DFT results

hybrid DFT (HSE06) gives Se incorporated on the Cl sublattice (next to 3 K, 1 Rb and 2 Tl) in RbK₂TlCl₄ in P2/m (1 out of 16) a calculated widest gap near the Fermi level of 3.066 eV, a calculated gap between filled and empty levels of 1.083 eV, a net spin moment of the cell of 1 μB and a largest spin moment on one atom of 0.598 μB.
DFT (r2SCAN) gives P incorporated on the Te sublattice in Sb₃Te₂ in R3̄m (1 out of 26) a density of states within about 0.4 eV of the Fermi level of 0.503 states/eV per atom.